Compound & Symmetry & System & Theory & Result \\
\hline
wurtzite gallium nitride & - & substitutional B impurity at the Ga site neighboring a substitutional O impurity at the N site & r²SCAN & E(d = 3.23 Å) − E(nearest pair) for q = +1 (lowest found) 0.44 eV; E(d = 3.73 Å) − E(nearest pair) for q = +1 (lowest found) 0.47 eV; E(d = 3.74 Å) − E(nearest pair) for q = +1 (lowest found) 0.47 eV; E(d = 4.54 Å) − E(nearest pair) for q = +1 (lowest found) 0.50 eV \\
monoclinic hafnium oxide & - & substitutional Ca impurity at the Hf site neighboring a substitutional Ta impurity at the Hf site & r²SCAN & E(d = 4.54 Å) − E(nearest pair) for q = -1 (lowest found) 0.28 eV \\
monoclinic zirconia & P2$_1$/c & substitutional Ge impurity at the Zr site neighboring a substitutional Hf impurity at the Zr site & r²SCAN & E(d = 4.56 Å) − E(nearest pair) for q = 0 (lowest found) 0.01 eV \\
wurtzite aluminum nitride & P6$_3$mc & substitutional Ge impurity at the Al site neighboring a substitutional Y impurity at the Al site & r²SCAN & E(d = 4.37 Å) − E(nearest pair) for q = +1 (lowest found) 0.02 eV \\
zinc-blende GaAs & F-43m & Be on Ga's site next to Si on As's site & r²SCAN & E(d = 4.7 Å) − E(nearest pair) for q = -2 (lowest found) -0.35 eV \\